Calculated properties

SCAN gives ZrSiTe [P4/nmm] a theoretical occupied-unoccupied gap of 0.000 eV. DFT-HSE06 predicts that ordered HgSe0.5Te0.5(11-20) surface [P3m1, trigonal] (9.1 Å thin film) has a CBM depth below vacuum of 4.46 eV.